formula & system & theory & remark & result \\
\hline
a-SiO₂ slab with 4.1 surface OH per nm² & reaction [C6H6O3P]* + Ru(tmm)(CO)3 → [C6H6O3P]Ru(tmm)(CO)2* + CO (Ru(tmm)(CO)3 = tricarbonyl(trimethylenemethane)ruthenium) at a full inhibitor layer of phenylphosphonic acid (bound by PhPO3H2 + OH* → PC6H6O3* + H2O; 3.4 per nm²), less one molecule per cell,, 1.45 nm² cell, gas at 10 Pa & transition-state theory on optB88-vdW//r²SCAN+rVV10 & not checked against measurements; an unconfirmed saddle; one patch of a glass that a learned potential made; the slab has a lower form; with estimated vibrations & log10 of the net rate per site in s⁻¹ at 150 °C, ignoring competing reactions -8.4; log10 of the net rate per site in s⁻¹ at 250 °C, ignoring competing reactions -6.9; log10 of the net rate per site in s⁻¹ at 350 °C, ignoring competing reactions -5.8 \\
Si(110), with one H on each top Si atom & reaction Si-H* + Hf(MeCp)2Me(OMe) → Si-Me* + HfH(MeCp)2(OMe) (Hf(MeCp)2Me(OMe) = methoxo(methyl)bis(methylcyclopentadienyl)hafnium), 1.25 nm² cell, gas at 10 Pa & transition-state theory on ωB97M-V//r²SCAN+rVV10 & r2SCAN+rVV10 missed its lab check on sticking probabilities; with estimated vibrations & log10 of the net rate per site in s⁻¹ at 150 °C, ignoring competing reactions -20.3; log10 of the net rate per site in s⁻¹ at 250 °C, ignoring competing reactions -16.9; log10 of the net rate per site in s⁻¹ at 350 °C, ignoring competing reactions -14.6; log10 of the net rate per site in s⁻¹ at 450 °C, ignoring competing reactions -12.9 \\
(0001) surface of wurtzite CoO bearing 5.7 bridging OH groups per square nanometre, representing cobalt native oxide & reaction O-H* + Ru(tmm)(CO)3 → O-Ru(CO)3(tmm·H)* (Ru(tmm)(CO)3 = tricarbonyl(trimethylenemethane)ruthenium) at a full inhibitor layer of aniline (bound by aniline + OH* → C6H6N* + H2O; 3.6 per nm²), 1.40 nm² cell, gas at 10 Pa & transition-state theory on optB88-vdW//r²SCAN+rVV10 & not checked against measurements; an upper limit; from a constrained structure, not a true saddle; the final products' energy is unknown; the true top may be higher; this method nearly closes the oxide's gap; with estimated vibrations & log10 of the net rate per site in s⁻¹ at 150 °C, ignoring competing reactions -24.8; log10 of the net rate per site in s⁻¹ at 250 °C, ignoring competing reactions -20.2; log10 of the net rate per site in s⁻¹ at 350 °C, ignoring competing reactions -17.0 \\
model ruthenium native oxide, disordered RuO₂ on Ru(0001), OH density 3.8 per nm² & reaction Ru(EtCp)2 → C14H17Ru* + H* (by C-H scission; Ru(EtCp)2 = bis(ethylcyclopentadienyl)ruthenium) at a full inhibitor layer of butylphosphonic acid (bound by BuPO3H2 + OH* → PC4H10O3* + H2O; 3.8 per nm²), 1.57 nm² cell, gas at 10 Pa & transition-state theory on r²SCAN+rVV10 & not checked against measurements; one patch of a glass that a learned potential made; the product can fall back, so it assumes a further step that takes 1 s; with estimated vibrations & log10 of the net rate per site in s⁻¹ at 150 °C, ignoring competing reactions -27.5; log10 of the net rate per site in s⁻¹ at 250 °C, ignoring competing reactions -25.0; log10 of the net rate per site in s⁻¹ at 350 °C, ignoring competing reactions -23.3 \\
bare Ru(0001) & reaction Ru(acac)2(CO)2 → Ru(acac)(CO)2* + acac* (Ru(acac)2(CO)2 = bis(acetylacetonato)dicarbonylruthenium) at a full inhibitor layer of butanethiol (bound by BuSH → C4H9S* + ½ H2; 5.7 per nm²), less one molecule per cell,, 1.57 nm² cell, gas at 10 Pa & transition-state theory on r²SCAN+rVV10 & not checked against measurements; from a constrained structure, not a true saddle; the final products' energy is unknown; with estimated vibrations & log10 of the net rate per site in s⁻¹ at 150 °C, ignoring competing reactions -42.8; log10 of the net rate per site in s⁻¹ at 250 °C, ignoring competing reactions -35.3; log10 of the net rate per site in s⁻¹ at 350 °C, ignoring competing reactions -30.1 \\
bare TiN(100) & reaction Mo(CO)6 → Mo(CO)5* + CO* at a full inhibitor layer of trimethoxy(phenyl)silane (bound by SiPh(OMe)3 → SiC8H11O2* + CH3O*; 1.1 per nm²), 1.78 nm² cell, gas at 10 Pa & transition-state theory on optB88-vdW//r²SCAN+rVV10 & not checked against measurements; from a constrained structure, not a true saddle; the product can fall back, so it assumes a further step that takes 1 s; with estimated vibrations & log10 of the net rate per site in s⁻¹ at 250 °C, ignoring competing reactions 1.7; log10 of the net rate per site in s⁻¹ at 350 °C, ignoring competing reactions -1.1 \\
hydroxylated monoclinic HfO2(-111), with 2.3 terminal OH and 2.3 bridging OH per nm² & reaction O-H* + Hf(NMe2)4 → O-Hf(NMe2)3* + HNMe2 (Hf(NMe2)4 = tetrakis(dimethylamido)hafnium) at a full inhibitor layer of (dimethylamino)trimethylsilane (bound by SiMe3(NMe2) + H* → SiC3H9* + C2H7N; 3.1 per nm²), 1.31 nm² cell, gas at 10 Pa & transition-state theory on optB88-vdW//r²SCAN+rVV10 & not checked against measurements; from a constrained structure, not a true saddle; the final products' energy is unknown; with estimated vibrations & log10 of the net rate per site in s⁻¹ at 150 °C, ignoring competing reactions -55.6; log10 of the net rate per site in s⁻¹ at 250 °C, ignoring competing reactions -46.7; log10 of the net rate per site in s⁻¹ at 350 °C, ignoring competing reactions -40.6 \\
a-InGaZnO₄ slab with 6.9 surface OH per nm² & reaction O-H* + Ru(tmm)(CO)3 → O-Ru(CO)3(tmm·H)* (Ru(tmm)(CO)3 = tricarbonyl(trimethylenemethane)ruthenium) at a full inhibitor layer of aniline (bound by aniline + OH* → C6H6N* + H2O; 4.3 per nm²), less one molecule per cell,, 1.16 nm² cell, gas at 10 Pa & transition-state theory on r²SCAN+rVV10 & not checked against measurements; one patch of a glass that a learned potential made; other bonds change too; the product can fall back, so it assumes a further step that takes 1 s; the slab has a lower form; with estimated vibrations & log10 of the net rate per site in s⁻¹ at 150 °C, ignoring competing reactions -18.4; log10 of the net rate per site in s⁻¹ at 250 °C, ignoring competing reactions -17.3; log10 of the net rate per site in s⁻¹ at 350 °C, ignoring competing reactions -16.7 \\
clean (111) facet of Cu & reaction [C2H3O2]* + HfCp(OMe)3 → OMe* + [C2H3O2]Hf(C5H5)(OMe)2* (HfCp(OMe)3 = (cyclopentadienyl)trimethoxohafnium) at a full inhibitor layer of acetic acid (bound by AcOH → C2H3O2* + ½ H2; 6.7 per nm²), 1.48 nm² cell, gas at 10 Pa & transition-state theory on rev-vdW-DF2//r²SCAN+rVV10 & not checked against measurements; a higher saddle may lie on the way; a product has no bond to the surface, and might desorb; a surface atom is drawn up, over an unknown barrier; from a constrained structure, not a true saddle; the product can fall back, so it assumes a further step that takes 1 s; with estimated vibrations & log10 of the net rate per site in s⁻¹ at 150 °C, ignoring competing reactions -32.9; log10 of the net rate per site in s⁻¹ at 250 °C, ignoring competing reactions -29.8; log10 of the net rate per site in s⁻¹ at 350 °C, ignoring competing reactions -27.6 \\
(2×1) oxygen-covered Mo(110) surface (½ ML in threefold sites) & reaction MoO2Cl2 → MoO2Cl* + Cl* at a full inhibitor layer of butanethiol (bound by BuSH → C4H9S* + ½ H2; 5.0 per nm²), less one molecule per cell,, 1.82 nm² cell, gas at 10 Pa & transition-state theory on rev-vdW-DF2//r²SCAN+rVV10 & not checked against measurements; from a constrained structure, not a true saddle; the product can fall back, so it assumes a further step that takes 1 s; the reference layer relaxed to a lower form; the top may be a constrained point on the way into the layer; with estimated vibrations & log10 of the net rate per site in s⁻¹ at 250 °C, ignoring competing reactions -15.6; log10 of the net rate per site in s⁻¹ at 400 °C, ignoring competing reactions -15.4; log10 of the net rate per site in s⁻¹ at 550 °C, ignoring competing reactions -15.3 \\
β-Si₃N₄(0001) with a mixed termination of Si-H at 6.0 nm⁻² and NH at 6.0 nm⁻² & reaction Si-H* + Ru(dmbd)(CO)3 → Si-Ru(CO)3(dmbd·H)* (Ru(dmbd)(CO)3 = tricarbonyl(2,3-dimethylbutadiene)ruthenium), 1.50 nm² cell, gas at 10 Pa & transition-state theory on HSE06-D3(BJ)//r²SCAN+rVV10 & r2SCAN+rVV10 missed its lab check on sticking probabilities; the product can fall back, so it assumes a further step that takes 1 s; with estimated vibrations & log10 of the net rate per site in s⁻¹ at 150 °C, ignoring competing reactions -19.0; log10 of the net rate per site in s⁻¹ at 250 °C, ignoring competing reactions -18.1; log10 of the net rate per site in s⁻¹ at 350 °C, ignoring competing reactions -17.4; log10 of the net rate per site in s⁻¹ at 450 °C, ignoring competing reactions -16.9 \\
clean NiAl(110) surface & reaction HfCp(NMe2)3 → Hf(NMe2)3* + C5H5* (HfCp(NMe2)3 = (cyclopentadienyl)tris(dimethylamido)hafnium), 0.92 nm² cell, gas at 10 Pa & transition-state theory on optB88-vdW//r²SCAN+rVV10 & r2SCAN+rVV10 missed its lab check on sticking probabilities; a lower path may exist; crowded by its periodic images; with estimated vibrations & log10 of the net rate per site in s⁻¹ at 150 °C, ignoring competing reactions -13.8; log10 of the net rate per site in s⁻¹ at 250 °C, ignoring competing reactions -12.3; log10 of the net rate per site in s⁻¹ at 350 °C, ignoring competing reactions -11.5; log10 of the net rate per site in s⁻¹ at 450 °C, ignoring competing reactions -12.2 \\
clean (110) facet of W & reaction [C2H6N]* + MoO2Br2 → Br* + [C2H6N]MoO2Br* at a full inhibitor layer of bis(dimethylamino)dimethylsilane (bound by SiMe2(NMe2)2 → SiC4H12N* + C2H6N*; 1.3 per nm²), 1.48 nm² cell, gas at 10 Pa & transition-state theory on optB88-vdW//r²SCAN+rVV10 & not checked against measurements; with estimated vibrations & log10 of the net rate per site in s⁻¹ at 250 °C, ignoring competing reactions 4.1; log10 of the net rate per site in s⁻¹ at 400 °C, ignoring competing reactions 4.1; log10 of the net rate per site in s⁻¹ at 550 °C, ignoring competing reactions 4.0 \\
clean (111) facet of Rh & reaction Hf(NMe2)4 → Hf(NMe2)3* + NMe2* (Hf(NMe2)4 = tetrakis(dimethylamido)hafnium), 0.99 nm² cell, gas at 10 Pa & transition-state theory on r²SCAN+rVV10 & this method missed its lab check on sticking probabilities; crowded by its periodic images; r2SCAN+rVV10's magnetism here may be an artefact; the product can fall back, so it assumes a further step that takes 1 s; with estimated vibrations & log10 of the net rate per site in s⁻¹ at 150 °C, ignoring competing reactions -8.2; log10 of the net rate per site in s⁻¹ at 250 °C, ignoring competing reactions -6.8; log10 of the net rate per site in s⁻¹ at 350 °C, ignoring competing reactions -5.7; log10 of the net rate per site in s⁻¹ at 450 °C, ignoring competing reactions -5.0 \\
clean (111) facet of Pt & reaction MoCl5 → MoCl4* + Cl* at a full inhibitor layer of butanethiol (bound by BuSH → C4H9S* + ½ H2; 5.4 per nm²), less one molecule per cell,, 1.67 nm² cell, gas at 10 Pa & transition-state theory on optB88-vdW//r²SCAN+rVV10 & not checked against measurements; from a constrained structure, not a true saddle; the inhibitors move aside, over an unknown barrier; the product can fall back, so it assumes a further step that takes 1 s; with estimated vibrations & log10 of the net rate per site in s⁻¹ at 250 °C, ignoring competing reactions 0.4; log10 of the net rate per site in s⁻¹ at 400 °C, ignoring competing reactions -2.6; log10 of the net rate per site in s⁻¹ at 550 °C, ignoring competing reactions -4.6 \\
hydroxylated hexagonal La₂O₃(0001) (10.0 OH/nm²) & reaction Ru(tmm)(CO)3 → Ru(tmm)(CO)2* + CO (Ru(tmm)(CO)3 = tricarbonyl(trimethylenemethane)ruthenium) at a full inhibitor layer of butanethiol (bound by BuSH + OH* → C4H9S* + H2O; 5.8 per nm²), less one molecule per cell,, 1.20 nm² cell, gas at 10 Pa & transition-state theory on ωB97M-V//r²SCAN+rVV10 & not checked against measurements; from a constrained structure, not a true saddle; the final products' energy is unknown; the slab has a lower form; the surface has many forms, and lower ones may exist; with estimated vibrations & log10 of the net rate per site in s⁻¹ at 150 °C, ignoring competing reactions -41.4; log10 of the net rate per site in s⁻¹ at 250 °C, ignoring competing reactions -33.7; log10 of the net rate per site in s⁻¹ at 350 °C, ignoring competing reactions -28.5 \\